Task: estimate the r2SCAN+rVV10 result for Ba$_{8}$GeN$_{2}$ in C2/m, No. 12.
Answer: nearest-neighbour Ba–N distance 2.42 Å and nearest-neighbour Ba–Ge distance 3.27 Å

Q: What does r²SCAN give for Sc5PSe5 in C2/m?
A: The nearest-neighbour Sc–P distance is 2.61 Å and the nearest-neighbour Sc–Se distance is 2.65 Å.

Task: estimate the r²SCAN result for Fe$_{2}$RaS$_{3}$ in Amm2, No. 38.
Answer: nearest-neighbour Fe–S distance 2.27 Å and nearest-neighbour Ra–S distance 3.38 Å

Q: What does r²SCAN give for Ti2Sb in Pnma?
A: The nearest-neighbour Ti–Sb distance is 2.72 Å.

Task: estimate the r2SCAN+U result for Np$_{4}$BaO$_{12}$ in C2/m, No. 12.
Answer: nearest-neighbour Np–O distance 1.90 Å and nearest-neighbour Ba–O distance 2.81 Å

Task: estimate the r²SCAN result for Ni$_{9}$CaSi$_{3}$ in C2/m, No. 12.
Answer: nearest-neighbour Ni–Si distance 2.31 Å and nearest-neighbour Ca–Ni distance 2.81 Å

Task: estimate the r²SCAN result for ZnAu$_{6}$Pt in I4/mmm, No. 139.
Answer: Au–Au nearest-neighbor distance 2.83 Å, nearest-neighbour Au–Zn distance 2.83 Å and nearest-neighbour Pt–Au distance 2.83 Å

Q: What does r2SCAN+rVV10 give for ordered AlSeBr$_{0.5}$Cl$_{0.5}$ in Cm, No. 8?
A: The nearest-neighbour Al–Cl distance is 2.10 Å, the nearest-neighbour Al–Br distance is 2.25 Å and the nearest-neighbour Al–Se distance is 2.42 Å.

Q: What does r2SCAN+rVV10 give for Au$_{2}$BaF$_{12}$ in P1, No. 1?
A: The nearest-neighbour Au–F distance is 1.87 Å and the nearest-neighbour Ba–F distance is 2.73 Å.

Task: estimate the r2SCAN+U result for Mn$_{6}$MgO$_{12}$ in Cc, No. 9.
Answer: nearest-neighbour Mn–O distance 1.82 Å and nearest-neighbour Mg–O distance 1.96 Å

Q: What does r²SCAN give for RhHf$_{2}$As in P2$_{1}$/m, No. 11?
A: The nearest-neighbour Rh–As distance is 2.59 Å, the nearest-neighbour Hf–Rh distance is 2.69 Å and the nearest-neighbour Hf–As distance is 2.70 Å.

Q: What does r²SCAN give for AlNi$_{4}$Si in C2/m, No. 12?
A: The nearest-neighbour Ni–Si distance is 2.30 Å and the nearest-neighbour Ni–Al distance is 2.41 Å.